Calculated properties

Q: What does r²SCAN+rVV10 give for FE ZrO2(111) (Pca2_1) between Si-terminated NiSi2(111) plates with no voltage across them (6-cation-layer film, CaF2-type NiSi2 electrodes strained to the film's lattice, monodomain, sharp interfaces, polarization referenced to the cubic fluorite phase) (remark: not checked against measurements; the electrode is strained by up to 5.6%)?
A: The out-of-plane zero-field polarization of the structure in the film's middle (counted from cubic fluorite) is 37.1 μC/cm², the electric displacement field in the film's middle is 38.5 μC/cm² and the out-of-plane strain in the film's middle (relative to the bulk at the same in-plane lattice) is 0.0 %.

Q: What does r²SCAN+rVV10 give for tetragonal-phase (P4mm) PbTiO3(001) with RuO2-terminated SrRuO3(001) top and bottom contacts shorted together (17 cation planes thick, ending in PbO, cubic perovskite SrRuO3 strained to fit the film, abrupt single-domain model, with Ba in place of all the outermost cations at its top interface, polarized toward the top interface) (remark: not checked against measurements; carriers spilled into the film in r2SCAN+rVV10, so barriers and fields reflect a pinned band edge, not the interface)?
A: The out-of-plane zero-field polarization of the structure in the film's middle is 49.5 μC/cm² and the electric displacement field in the film's middle is 46.9 μC/cm².

Q: What does r²SCAN+rVV10 give for a shorted capacitor of polar (Pca21) Hf0.5Zr0.5O2 (111) between Ru(0001) electrodes (6 cation planes thick, ordered alloy, hcp Ru strained to fit the film, abrupt single-domain model, polarization counted from cubic fluorite, with W in place of all the outermost cations and 1 O added for each outermost cation at its top interface, polarized toward the top interface) (remark: not checked against measurements; the film became distorted at an interface)?
A: The out-of-plane zero-field polarization of the structure in the film's middle (counted from cubic fluorite) is 26.1 μC/cm², the electric displacement field in the film's middle is 24.8 μC/cm², the out-of-plane strain in the film's middle (relative to the bulk at the same in-plane lattice) is 0.2 % and the mean out-of-plane polar cation-anion offset in the bulk is 0.17 Å.

Task: estimate the r²SCAN+rVV10 result for a shorted MIM capacitor with a wurtzite Al0.67Sc0.33N(0001) dielectric and Pt(111) electrodes (8 cation planes thick, ordered alloy with zigzag chains of the rarer cation, fcc Pt strained to fit the film, abrupt single-domain model, with Al in place of all the outermost cations at its top interface, polarized away from the top interface) (remark: not checked against measurements).
Answer: out-of-plane zero-field polarization of the structure in the film's middle (counted from the layered hexagonal structure) 107.5 μC/cm², electric displacement field in the film's middle 108.1 μC/cm², out-of-plane strain in the film's middle (relative to the bulk at the same in-plane lattice) 0.2 % and mean out-of-plane polar cation-anion offset in the bulk 0.50 Å

Q: What does r²SCAN+rVV10 give for a short-circuited V(001)/BaTiO3(001)/V(001) capacitor with a tetragonal P4mm film (17 cation planes thick, ending in BaO, bcc V strained to fit the film, abrupt single-domain model, polarity named as it started) (remark: not checked against measurements; the electrode is strained by up to 5.9%; the film lost most of its polarization as it relaxed; carriers spilled into the film in r2SCAN+rVV10, so barriers and fields reflect a pinned band edge, not the interface)?
A: The out-of-plane zero-field polarization of the structure in the film's middle is 5.6 μC/cm².

Task: estimate the r²SCAN+rVV10 result for a shorted capacitor of polar (Pca21) HfO2 (111) between N-ended VN(111) electrodes (6 cation planes thick, rock-salt VN strained to fit the film, abrupt single-domain model, polarization counted from cubic fluorite) (remark: not checked against measurements; the electrode is strained by up to 7.3%; an electrode reconstructed).
Answer: out-of-plane zero-field polarization of the structure in the film's middle (counted from cubic fluorite) 34.2 μC/cm² and out-of-plane strain in the film's middle (relative to the bulk at the same in-plane lattice) -0.1 %

Q: What does r²SCAN+rVV10 give for a Pca2_1 Hf0.5Zr0.5O2(001) ferroelectric capacitor with CoAl(110) top and bottom electrodes in short circuit (ferroelectric: ordered alloy, 8 cation layers, single domain, electrodes: CsCl-type CoAl strained to the ferroelectric, interfaces: abrupt, polarization reference: cubic fluorite) (remark: not checked against measurements; the electrode is strained by up to 6.9%)?
A: The out-of-plane zero-field polarization of the structure in the film's middle (counted from cubic fluorite) is 65.4 μC/cm² and the out-of-plane strain in the film's middle (relative to the bulk at the same in-plane lattice) is -0.5 %.

Q: What does r²SCAN+rVV10 give for FE HfO2(001) (Pca2_1) between Ni-terminated NiSi2(001) plates with no voltage across them (8-cation-layer film, CaF2-type NiSi2 electrodes strained to the film's lattice, monodomain, sharp interfaces, polarization referenced to the cubic fluorite phase) (remark: not checked against measurements; the electrode is strained by up to 6.7%)?
A: The out-of-plane zero-field polarization of the structure in the film's middle (counted from cubic fluorite) is 58.8 μC/cm², the electric displacement field in the film's middle is 59.1 μC/cm² and the out-of-plane strain in the film's middle (relative to the bulk at the same in-plane lattice) is -0.2 %.

Q: What does r²SCAN+rVV10 give for a shorted capacitor of polar (Pca21) ZrO2 (111) between N-ended VN(111) electrodes (6 cation planes thick, rock-salt VN strained to fit the film, abrupt single-domain model, polarization counted from cubic fluorite) (remark: not checked against measurements; the electrode is strained by up to 6.5%; an electrode reconstructed)?
A: The out-of-plane zero-field polarization of the structure in the film's middle (counted from cubic fluorite) is 34.9 μC/cm², the electric displacement field in the film's middle is 36.1 μC/cm² and the out-of-plane strain in the film's middle (relative to the bulk at the same in-plane lattice) is -0.1 %.

Q: What does r²SCAN+rVV10 give for tetragonal-phase (P4mm) BaTiO3(001) with RuO2-terminated SrRuO3(001) top and bottom contacts shorted together (17 cation planes thick, ending in BaO, cubic perovskite SrRuO3 strained to fit the film, abrupt single-domain model, with La in place of all the outermost cations at its top interface, polarized away from the top interface, reached by spontaneous reversal from the opposite polarity) (remark: not checked against measurements; a band edge is near the Fermi level in r2SCAN+rVV10, so carriers may spill into the film)?
A: The out-of-plane zero-field polarization of the structure in the film's middle is 31.9 μC/cm².

Q: What does r²SCAN+rVV10 give for a wurtzite-type Al0.67Sc0.33N(0001) capacitor with Ti-terminated TiN(111) electrodes at zero bias (idealized single-domain stack with sharp interfaces, film of 16 cation planes with minority cations ordered in zigzag chains, its in-plane lattice imposed on TiN (NaCl prototype)) (remark: not checked against measurements; the electrode is strained by up to 5.6%)?
A: The out-of-plane zero-field polarization of the structure in the film's middle (counted from the layered hexagonal structure) is 109.5 μC/cm², the electric displacement field in the film's middle is 111.0 μC/cm² and the out-of-plane strain in the film's middle (relative to the bulk at the same in-plane lattice) is 0.3 %.

Task: estimate the r²SCAN+rVV10 result for FE Hf0.5Zr0.5O2(001) (Pca2_1) between Si-terminated CoSi2(001) plates with no voltage across them (film: 16 cation layers of ordered alloy, electrodes: fluorite-type CoSi2 strained to film, model: abrupt and single-domain, polarization reference: cubic fluorite) (remark: not checked against measurements; the electrode is strained by up to 5.1%).
Answer: out-of-plane zero-field polarization of the structure in the film's middle (counted from cubic fluorite) 55.0 μC/cm², electric displacement field in the film's middle 55.0 μC/cm² and out-of-plane strain in the film's middle (relative to the bulk at the same in-plane lattice) 0.0 %

Q: What does r²SCAN+rVV10 give for tetragonal-phase (P4mm) PbZr0.5Ti0.5O3(001) with NbO2-terminated SrNbO3(001) top and bottom contacts shorted together (17 cation planes thick, ending in PbO, ordered alloy, cubic perovskite SrNbO3 strained to fit the film, abrupt single-domain model) (remark: not checked against measurements; carriers spilled into the film in r2SCAN+rVV10, so barriers and fields reflect a pinned band edge, not the interface)?
A: The out-of-plane zero-field polarization of the structure in the film's middle is 80.5 μC/cm².

Q: What does r²SCAN+rVV10 give for a shorted capacitor of wurtzite Al0.67Sc0.33N (0001) between Al-ended CoAl(001) electrodes (8 cation planes thick, ordered alloy with zigzag chains of the rarer cation, CsCl-type CoAl strained to fit the film, abrupt single-domain model) (remark: not checked against measurements)?
A: The out-of-plane zero-field polarization of the structure in the film's middle (counted from the layered hexagonal structure) is 111.0 μC/cm², the out-of-plane strain in the film's middle (relative to the bulk at the same in-plane lattice) is 0.6 % and the mean out-of-plane polar cation-anion offset in the bulk is 0.50 Å.

Q: What does r²SCAN+rVV10 give for a short-circuited Ir(001)/KNbO3(001)/Ir(001) capacitor with a tetragonal P4mm film (17 cation planes thick, ending in NbO2, fcc Ir strained to fit the film, abrupt single-domain model) (remark: not checked against measurements; carriers spilled into the film in r2SCAN+rVV10, so barriers and fields reflect a pinned band edge, not the interface)?
A: The out-of-plane zero-field polarization of the structure in the film's middle is 25.7 μC/cm².

Q: What does r²SCAN+rVV10 give for a wurtzite-type Al0.75Y0.25N(0001) capacitor with Nb-terminated NbN(111) electrodes at zero bias (idealized single-domain stack with sharp interfaces, film of 8 cation planes with minority cations ordered in zigzag chains, its in-plane lattice imposed on NbN (NaCl prototype)) (remark: not checked against measurements; the electrode is strained by up to 7.4%; an electrode reconstructed)?
A: The out-of-plane zero-field polarization of the structure in the film's middle (counted from the layered hexagonal structure) is 115.3 μC/cm², the electric displacement field in the film's middle is 116.1 μC/cm² and the out-of-plane strain in the film's middle (relative to the bulk at the same in-plane lattice) is -0.1 %.

Q: What does r²SCAN+rVV10 give for a shorted MIM capacitor with a wurtzite Al0.75Sc0.25N(0001) dielectric and Mo(110) electrodes (abrupt-interface single-domain slab with 8 cation planes, minority cations forming ordered zigzag chains, film lattice imposed in plane on bcc Mo) (remark: not checked against measurements; the electrode is strained by up to 6.3%)?
A: The out-of-plane zero-field polarization of the structure in the film's middle (counted from the layered hexagonal structure) is 120.3 μC/cm², the electric displacement field in the film's middle is 122.5 μC/cm² and the out-of-plane strain in the film's middle (relative to the bulk at the same in-plane lattice) is 0.3 %.

Q: What does r²SCAN+rVV10 give for a shorted MIM capacitor with a wurtzite AlN(0001) layer and SrNbO3(001) electrodes (NbO2 termination) (cubic-phase perovskite SrNbO3 strained onto a film of 8 cation planes, atomically abrupt contacts, single-domain state) (remark: not checked against measurements; the electrode is strained by up to 5.7%; an electrode reconstructed)?
A: The out-of-plane zero-field polarization of the structure in the film's middle (counted from the layered hexagonal structure) is 133.9 μC/cm², the electric displacement field in the film's middle is 132.9 μC/cm² and the out-of-plane strain in the film's middle (relative to the bulk at the same in-plane lattice) is -0.1 %.

Task: estimate the r²SCAN+rVV10 result for a shorted MIM capacitor with a wurtzite ZnO(0001) dielectric and Au(111) electrodes (t_FE = 8 cation layers, Au (FCC) strained to match the FE, single domain, abrupt metal/FE interfaces) (remark: not checked against measurements; an electrode reconstructed; carriers spilled into the film in r2SCAN+rVV10, so barriers and fields reflect a pinned band edge, not the interface).
Answer: out-of-plane zero-field polarization of the structure in the film's middle (counted from the layered hexagonal structure) 83.1 μC/cm² and electric displacement field in the film's middle 81.7 μC/cm²

Q: What does r²SCAN+rVV10 give for the Ru(0001)/w-ZnO(0001)/Ru(0001) junction in short circuit (8 cation planes thick, hcp Ru strained to fit the film, abrupt single-domain model) (remark: not checked against measurements; carriers spilled into the film in r2SCAN+rVV10, so barriers and fields reflect a pinned band edge, not the interface)?
A: The out-of-plane zero-field polarization of the structure in the film's middle (counted from the layered hexagonal structure) is 87.8 μC/cm² and the electric displacement field in the film's middle is 90.4 μC/cm².

Q: What does r²SCAN+rVV10 give for a zero-bias junction of FE ZrO2(111) (Pca2_1) with W-terminated WN(0001) on both sides (thickness 6 cation planes, NiAs-structured WN strained in plane to the ferroelectric, atomically sharp interfaces, monodomain, polarization with respect to the cubic fluorite phase) (remark: not checked against measurements)?
A: The out-of-plane zero-field polarization of the structure in the film's middle (counted from cubic fluorite) is 40.0 μC/cm², the electric displacement field in the film's middle is 42.1 μC/cm², the out-of-plane strain in the film's middle (relative to the bulk at the same in-plane lattice) is -0.2 % and the mean out-of-plane polar cation-anion offset in the bulk is 0.17 Å.

Task: estimate the r²SCAN+rVV10 result for a shorted capacitor of tetragonal (P4mm) BaTiO3 (001) between Pt(001) electrodes (17 cation planes thick, ending in TiO2, at -3% biaxial strain, fcc Pt strained to fit the film, abrupt single-domain model) (remark: not checked against measurements; a band edge is near the Fermi level in r2SCAN+rVV10, so carriers may spill into the film).
Answer: out-of-plane zero-field polarization of the structure in the film's middle 48.7 μC/cm² and electric displacement field in the film's middle 47.9 μC/cm²

Q: What does r²SCAN+rVV10 give for a short-circuited capacitor of tetragonal P4mm BaTiO3(001) with VN(001) electrodes (17 cation planes thick, ending in BaO, rock-salt VN strained to fit the film, abrupt single-domain model) (remark: not checked against measurements; carriers spilled into the film in r2SCAN+rVV10, so barriers and fields reflect a pinned band edge, not the interface)?
A: The out-of-plane zero-field polarization of the structure in the film's middle is 38.5 μC/cm² and the electric displacement field in the film's middle is 39.3 μC/cm².

Q: What does r²SCAN+rVV10 give for a shorted capacitor of tetragonal (P4mm) KNbO3 (001) between TiC(001) electrodes (17 cation planes thick, ending in KO, rock-salt TiC strained to fit the film, abrupt single-domain model) (remark: not checked against measurements; the electrode is strained by up to 8.1%; carriers spilled into the film in r2SCAN+rVV10, so barriers and fields reflect a pinned band edge, not the interface)?
A: The out-of-plane zero-field polarization of the structure in the film's middle is 18.2 μC/cm².